Calculated properties

| Compound | Symmetry | System | Method | Result | experimental value |
|---|---|---|---|---|---|
| Zn2ScTe3F | P-6m2 | - | PET-MAD-S 1.6 (machine-learned potential) | Hill shear modulus 16.04 GPa; aggregate Young's modulus Y (VRH) 44.63 GPa; C11 100.0 GPa; C12 65.40 GPa; C13 42.23 GPa; C33 116.7 GPa | - |
| AlGa2ScO6 | Cm | - | LDA | harmonic mean of the directional hole effective masses 2.364 m_e | - |
| S3Cl2 | P21/c | - | r2SCAN+D3(BJ) | density 2.372 g/cm^3; average distance from each atom to its closest neighbor 2.095 angstrom; lattice parameter a 6.812 angstrom; b-axis length 7.459 angstrom; lattice parameter c 10.46 angstrom; conventional unit cell angle β 118.3 deg | - |
| Fe4SrCsAs4 | C2/m | - | SevenNet-l3i5 (machine-learned potential) | wavenumber of the lowest-lying optical phonon at the Brillouin zone centre (negative if imaginary) 53.88 1/cm | - |
| In8SeS4Te3 | Cmm2 | - | PET-OMat-S (machine-learned potential) | formation energy per atom -0.4 eV/atom | - |
| NiCoGe4 | R-3m | uniaxial strain ∥ [0001]: +1% | LDA | density of states N(E) averaged over approximately E_F ± 0.2 eV 0.319 states/eV per atom; strain energy per atom 0.588 meV atom⁻¹; stress along the uniaxial loading direction (positive for tension) 1.225 GPa | - |
| CoFe3 | Cmmm | uniaxial strain ∥ [001]: +0.75% | LDA | density of states N(E) averaged over approximately E_F ± 0.2 eV 1.331 states/eV per atom; mean Fermi speed 2.745 10⁵ m/s; spin polarisation in the vicinity of the Fermi level -6.58 %; maximum site-projected spin moment 2.137 μ_B; strain energy per atom 0.372 meV atom⁻¹; stress along the uniaxial loading direction (positive for tension) 1.996 GPa | - |
| Ti3HfSi4 | Pmmm | +4.5% equibiaxial strain in (010), other strain components zero | PBE | average distance from each atom to its closest neighbor 2.759 angstrom; shortest Ti nearest-neighbour distance 2.732 angstrom; longest Ti–neighbour distance in the first coordination sphere 3.002 angstrom | - |
| GaN | - | sheet | PBEsol | wavenumber of the lowest-lying optical phonon at the Brillouin zone centre (negative if imaginary) 295.1 1/cm | - |
| AlPO4 | I-4 | uniaxial strain ∥ [110]: +1.2% | HSE06@PBE | theoretical electronic band gap 7.5 eV | unstrained AlPO4 (phase not stated): optical gap 8.1 eV |
| WTiSi4 | Amm2 | -3.6% equibiaxial strain in (001), other strain components zero | PET-OMat-S (machine-learned potential) | strain energy per atom 47.83 meV atom⁻¹; average in-plane stress (tensile positive) -16.39 GPa | - |
| AgW3Ta | Cm | uniaxial strain ∥ [001]: +1% | EAM (force field) | strain energy per atom 1.561 meV atom⁻¹; stress along the uniaxial loading direction (positive for tension) 2.917 GPa | - |